orthorhombic potassium rhodium plutonium sulfide KRhPu2S4 (Cmcm, no. 63)
functional: DFT-r2SCAN
electrons per atom (filled shells, K 3p): 6.0
band centre from the Fermi level (filled shells, K 3p): -14.30 eV
electrons per atom (filled shells, Rh 4d): 8.1
band centre from the Fermi level (filled shells, Rh 4d): -2.43 eV
electrons per atom (filled shells, Pu 6d): 2.2
electrons per atom (filled shells, Pu 5f): 5.3

monoclinic lanthanum manganese rhodium oxide La2MnRhO6 (C2/m, no. 12)
functional: r2SCAN+U
electrons per atom (filled shells, Rh 4d): 7.3
band centre from the valence band top (filled shells, Rh 4d): -2.53 eV
electrons per atom (filled shells, O 2p): 4.9
band centre from the valence band top (filled shells, O 2p): -3.73 eV

trigonal TlGeVI6 (P312, no. 149)
functional: r2SCAN+U+rVV10
electrons per atom (filled shells, Tl 6s): 1.9
band centre from the valence band top (filled shells, Tl 6s): -4.27 eV
electrons per atom (filled shells, Tl 6p): 1.0
electrons per atom (filled shells, Ge 4s): 1.8
band centre from the valence band top (filled shells, Ge 4s): -7.12 eV
electrons per atom (filled shells, Ge 4p): 2.0

monoclinic Mn2NiPt8 intermetallic (C2/m, no. 12)
functional: DFT-r2SCAN
electrons per atom (filled shells, Mn 3d): 5.5
band centre from the Fermi level (filled shells, Mn 3d): -3.09 eV
electrons per atom (filled shells, Ni 3d): 8.7
band centre from the Fermi level (filled shells, Ni 3d): -2.13 eV
electrons per atom (filled shells, Pt 5d): 9.0
band centre from the Fermi level (filled shells, Pt 5d): -3.48 eV

Rb2Sb2Te3S (P1)
functional: r2SCAN+rVV10
electrons per atom (filled shells, Rb 4p): 6.0
band centre from the valence band top (filled shells, Rb 4p): -10.85 eV
electrons per atom (filled shells, Sb 5s): 1.8
band centre from the valence band top (filled shells, Sb 5s): -8.52 eV
electrons per atom (filled shells, Sb 5p): 2.7
electrons per atom (filled shells, Te 5s): 1.8

orthorhombic radium aluminum germanide Ra3Al2Ge2 (Immm, no. 71)
functional: DFT-r2SCAN
electrons per atom (filled shells, Al 3p): 2.5
band centre from the Fermi level (filled shells, Al 3p): -2.56 eV
electrons per atom (filled shells, Ge 4s): 1.5
band centre from the Fermi level (filled shells, Ge 4s): -8.08 eV
electrons per atom (filled shells, Ge 4p): 3.7
band centre from the Fermi level (filled shells, Ge 4p): -1.82 eV

monoclinic rhodium tin arsenide Rh4SnAs3 (Pm, no. 6)
functional: DFT-r2SCAN
electrons per atom (filled shells, Rh 4d): 8.3
band centre from the Fermi level (filled shells, Rh 4d): -3.05 eV
electrons per atom (filled shells, Sn 5s): 1.4
band centre from the Fermi level (filled shells, Sn 5s): -8.22 eV
electrons per atom (filled shells, Sn 5p): 2.5
band centre from the Fermi level (filled shells, Sn 5p): -3.92 eV

monoclinic Pt3Ga2Sn intermetallic (P2_1/m, no. 11)
functional: DFT-r2SCAN
electrons per atom (filled shells, Pt 5d): 9.0
band centre from the Fermi level (filled shells, Pt 5d): -3.74 eV
electrons per atom (filled shells, Ga 4s): 1.2
band centre from the Fermi level (filled shells, Ga 4s): -7.00 eV
electrons per atom (filled shells, Ga 4p): 2.1
band centre from the Fermi level (filled shells, Ga 4p): -4.30 eV

LuCoC2 (Amm2)
functional: DFT-r2SCAN
electrons per atom (filled shells, Lu 5d): 2.0
band centre from the Fermi level (filled shells, Lu 5d): -4.24 eV
electrons per atom (filled shells, Lu 4f): 14
band centre from the Fermi level (filled shells, Lu 4f): -4.65 eV
electrons per atom (filled shells, Co 3d): 7.8
band centre from the Fermi level (filled shells, Co 3d): -1.94 eV

orthorhombic iron nickel phosphide FeNi3P2 (Ibam, no. 72)
functional: DFT-r2SCAN
electrons per atom (filled shells, Fe 3d): 7.1
band centre from the Fermi level (filled shells, Fe 3d): -2.15 eV
electrons per atom (filled shells, Ni 3d): 8.9
band centre from the Fermi level (filled shells, Ni 3d): -2.32 eV
electrons per atom (filled shells, P 3p): 3.7
band centre from the Fermi level (filled shells, P 3p): -5.63 eV

trigonal MgTiPd2Ga2 intermetallic (P-3m1, no. 164)
functional: DFT-r2SCAN
electrons per atom (filled shells, Ga 4p): 2.6
band centre from the Fermi level (filled shells, Ga 4p): -2.96 eV

orthorhombic Cu2SrOSe (Cmcm, no. 63)
functional: DFT-r2SCAN
electrons per atom (filled shells, Cu 3d): 9.8
band centre from the Fermi level (filled shells, Cu 3d): -2.66 eV
electrons per atom (filled shells, O 2p): 5.3
band centre from the Fermi level (filled shells, O 2p): -4.20 eV
electrons per atom (filled shells, Se 4p): 5.0
band centre from the Fermi level (filled shells, Se 4p): -4.87 eV

Ba2InTiO6 (Fm-3m)
functional: DFT-r2SCAN
electrons per atom (filled shells, Ba 5p): 5.9
band centre from the Fermi level (filled shells, Ba 5p): -10.27 eV
electrons per atom (filled shells, In 5s): 0.5
band centre from the Fermi level (filled shells, In 5s): -5.11 eV
electrons per atom (filled shells, In 5p): 0.7
band centre from the Fermi level (filled shells, In 5p): -3.16 eV

tetragonal TiTaRh6 intermetallic (P4/mmm, no. 123)
functional: DFT-r2SCAN
electrons per atom (filled shells, Ti 3d): 2.7
band centre from the Fermi level (filled shells, Ti 3d): -2.38 eV
electrons per atom (filled shells, Ta 5d): 3.7
band centre from the Fermi level (filled shells, Ta 5d): -3.24 eV
electrons per atom (filled shells, Rh 4d): 8.2
band centre from the Fermi level (filled shells, Rh 4d): -2.93 eV

Zr6AgBi (Fmmm)
functional: DFT-r2SCAN
electrons per atom (filled shells, Bi 6p): 3.6
band centre from the Fermi level (filled shells, Bi 6p): -3.48 eV

tetragonal Nb2IrAu intermetallic (P4/mmm, no. 123)
functional: DFT-r2SCAN
electrons per atom (filled shells, Nb 4d): 4.3
band centre from the Fermi level (filled shells, Nb 4d): -2.45 eV
electrons per atom (filled shells, Ir 5d): 7.8
band centre from the Fermi level (filled shells, Ir 5d): -3.46 eV
electrons per atom (filled shells, Au 5d): 9.5
band centre from the Fermi level (filled shells, Au 5d): -5.28 eV

YScAg2 (Fm-3m)
functional: DFT-r2SCAN
electrons per atom (filled shells, Y 4d): 2.3
band centre from the Fermi level (filled shells, Y 4d): -2.02 eV
electrons per atom (filled shells, Sc 3d): 1.7
band centre from the Fermi level (filled shells, Sc 3d): -1.58 eV
electrons per atom (filled shells, Ag 4d): 9.7
band centre from the Fermi level (filled shells, Ag 4d): -5.28 eV

rhombohedral FeSbO2 (R-3m, no. 166)
functional: r2SCAN+U
electrons per atom (filled shells, Fe 3d): 5.8
band centre from the Fermi level (filled shells, Fe 3d): -6.45 eV
electrons per atom (filled shells, Sb 5s): 1.7
band centre from the Fermi level (filled shells, Sb 5s): -8.57 eV
electrons per atom (filled shells, Sb 5p): 2.3
band centre from the Fermi level (filled shells, Sb 5p): -4.49 eV

Sr2IrNbO6 (P21/m)
functional: DFT-r2SCAN
electrons per atom (filled shells, Ir 5d): 7.0
band centre from the valence band top (filled shells, Ir 5d): -3.15 eV
electrons per atom (filled shells, Nb 4d): 2.7
band centre from the valence band top (filled shells, Nb 4d): -6.21 eV
electrons per atom (filled shells, O 2p): 5.0
band centre from the valence band top (filled shells, O 2p): -4.94 eV

tetragonal strontium tin chloride SrSnCl4 (I-4m2, no. 119)
functional: r2SCAN+rVV10
electrons per atom (filled shells, Sn 5s): 1.9
band centre from the valence band top (filled shells, Sn 5s): -5.24 eV
electrons per atom (filled shells, Sn 5p): 1.3
electrons per atom (filled shells, Cl 3p): 5.6
band centre from the valence band top (filled shells, Cl 3p): -3.18 eV

hexagonal yttrium iridium aluminum silicide Y3IrAl3Si2 (P-62m, no. 189)
functional: DFT-r2SCAN
electrons per atom (filled shells, Y 4d): 2.2
band centre from the Fermi level (filled shells, Y 4d): -2.83 eV
electrons per atom (filled shells, Ir 5d): 8.1
band centre from the Fermi level (filled shells, Ir 5d): -3.21 eV
electrons per atom (filled shells, Al 3p): 2.2
band centre from the Fermi level (filled shells, Al 3p): -3.75 eV

orthorhombic TiNbAuAl intermetallic (Pmmm, no. 47)
functional: DFT-r2SCAN
electrons per atom (filled shells, Al 3p): 2.4
band centre from the Fermi level (filled shells, Al 3p): -3.13 eV

trigonal InAgP2Se6 (P-31c, no. 163)
functional: r2SCAN+rVV10
electrons per atom (filled shells, Ag 4d): 9.9
band centre from the valence band top (filled shells, Ag 4d): -3.09 eV
electrons per atom (filled shells, In 5s): 1.0
band centre from the valence band top (filled shells, In 5s): -6.19 eV
electrons per atom (filled shells, In 5p): 1.7
electrons per atom (filled shells, P 3p): 3.0

monoclinic cesium silver manganese chloride CsAgMnCl4 (P2_1/m, no. 11)
functional: r2SCAN+U+rVV10
electrons per atom (filled shells, Cl 3p): 5.7
band centre from the valence band top (filled shells, Cl 3p): -2.45 eV